DFT results

Compound & Case & Functional & Remark & Result \\
\hline
+2 charge state of the peroxide created when holes self-trap in amorphous 10:1:1 In-Ga-Zn oxide & within a few Å of an O site at EV, initial d(O–In) = 2.04, 2.06, 2.11 Å & HISS & a learned potential made the glass; not checked against measurements, and a related check on crystals missed; a single hole may be bound too weakly; one site in one model & effective correlation energy U -1.04 eV \\
H/GaN(0001), with the reaction site excluded from the H coverage & reaction GaH(g) + NH2* → NH(GaH2)* (insertion in a surface bond) at a surface Ga atom, three out of four top-layer atoms carry H, as does an Ga next to the site, 1.05 nm² simulation cell & HSE06-D3(BJ)//r²SCAN+rVV10 & not checked against measurements; the surface rearranged as it relaxed & Ea from the adsorbed state 2.76 eV; TS energy vs. separated reactants -0.35 eV; reverse barrier height Eb,rev 1.82 eV \\
clean TiN (100) facet & tetraisopropoxohafnium adsorbed, lateral cell area: 1.78 nm² & rev-vdW-DF2//r²SCAN+rVV10 & not checked against measurements & energy of molecular adsorption, with negative values meaning bound -3.40 eV \\
amorphous Si₃N₄, surface groups: 4.3 NH₂/nm² + 4.3 NH/nm² & reaction N-H* + MoO2Br2 → N-MoO2Br* + HBr at a full inhibitor layer of acetic acid (bound by AcOH + NH2* → C2H3O2* + NH3; 4.3 per nm²), less one molecule per cell,, lateral cell area: 1.16 nm² & optB88-vdW//r²SCAN+rVV10 & not checked against measurements; its edge-sharing tetrahedra may be unusually reactive; one patch of a glass that a learned potential made; the slab has a lower form & apparent activation energy relative to the separated reactants -0.03 eV; activation barrier relative to the adsorbed state 1.27 eV; change in transition-state energy due to the inhibitor (inhibited − uninhibited, most favorable site on each) 0.87 eV; reaction energy with the products still adsorbed, referenced to the separated reactants -0.35 eV; reaction energy from the separated reactants to the separated products -0.01 eV \\